We ran r²SCAN on Fe5Al2Ge [I4/mmm] and found that its shear modulus is 72 GPa and its modulus of elasticity in tension is 186 GPa. When Hf3InN [Cmcm] is calculated with PBEsol, the shear modulus is 83 GPa and the modulus of elasticity in tension is 210 GPa. When Ir5Pt [P4/mmm] is calculated with r²SCAN, the shear modulus is 196 GPa and the modulus of elasticity in tension is 496 GPa. When Er2InTe [Cmcm] is calculated with r²SCAN, the shear modulus is 37 GPa and the modulus of elasticity in tension is 95 GPa. When Zr3CAs [Cmcm] is calculated with r²SCAN, the shear modulus is 98 GPa and the modulus of elasticity in tension is 243 GPa. We ran r²SCAN on Fe5Co3 [Im-3m] and found that its shear modulus is 122 GPa and its modulus of elasticity in tension is 306 GPa. When AgHg2AlSe4 [I-42m] is calculated with r2SCAN+rVV10, the shear modulus is 14 GPa and the modulus of elasticity in tension is 39 GPa. We ran r2SCAN+rVV10 on double perovskite Ba2ScNbO6 and found that its shear modulus is 104 GPa and its modulus of elasticity in tension is 257 GPa.